When Ti(OiPr)4 adsorbed on a free monolayer of MoS2, with one top S in 16 missing (coverage 0.72 per nm², intact) is calculated with HSE06-D3//r2SCAN+rVV10 (remark: not checked against measurements), the adsorption energy E_ads (negative = exothermic) is -1.50 eV.
We ran rev-vdW-DF2 on monomeric trimethylaluminum on bare Ti(0001) (coverage 0.84 per nm², intact) (remark: the same calculation in r2SCAN+rVV10 missed its lab check; the program warned about an electronic state; counts from the monomer, though the vapour can be largely dimers; at best metastable, as a reacted form is lower in r2SCAN+rVV10) and found that its adsorption energy E_ads (negative = exothermic) is -2.50 eV.
When InCp adsorbed on fluorinated bixbyite In2O3(111), with 10.1 F per nm² (coverage 0.56 per nm², intact) is calculated with HSE06-D3//r2SCAN+rVV10 (remark: not checked against measurements; one of several forms of this termination; a bond of the surface opens), the adsorption energy E_ads (negative = exothermic) is -1.62 eV.
When AlCl3 adsorbed on hydroxylated anatase TiO2(001), with 4.7 terminal OH per nm² (coverage 0.78 per nm², intact) is calculated with HSE06-D3//r2SCAN+rVV10 (remark: not checked against measurements; the real surface's reconstruction is left out; counts from the monomer, though the vapour can be largely dimers), the adsorption energy E_ads (negative = exothermic) is -2.39 eV.
We ran ωB97M-V//r2SCAN+rVV10 on NH2 adsorbed on amorphous HfO2 (F: 6.7 nm⁻²) (coverage 0.84 per nm², intact) (remark: not checked against measurements; one small patch, and a learned potential made the glass; the surface is metastable, as it has a lower form; a bond of the surface opens) and found that its adsorption energy E_ads (negative = exothermic) is -1.29 eV.
When AlMe2Cl adsorbed on hydroxylated α-Al2O3(0001), with 5.1 terminal OH and 5.1 bridging OH per nm² (coverage 0.73 per nm², intact) is calculated with RPBE-D3//r2SCAN+rVV10 (remark: not checked against measurements; counts from the monomer, though the vapour can be largely dimers), the adsorption energy E_ads (negative = exothermic) is -1.57 eV.
When 2,2,6,6-tetramethyl-3,5-heptanedione (enol) adsorbed on amorphous SiO2 with 4.1 Si-CH3 per nm² (coverage 0.34 per nm², intact) is calculated with HSE06-D3//r2SCAN+rVV10 (remark: not checked against measurements; one small patch, and a learned potential made the glass; at best metastable, as a reacted form is lower in r2SCAN+rVV10), the adsorption energy E_ads (negative = exothermic) is -0.79 eV.
When Ti(OiPr)4 adsorbed on fluorinated wurtzite ZnO(10-10), with 11.9 F per nm² (coverage 0.50 per nm², intact) is calculated with ωB97M-V//r2SCAN+rVV10 (remark: not checked against measurements; the surface is metastable, as it has a lower form; a bond of the surface opens), the adsorption energy E_ads (negative = exothermic) is -2.37 eV.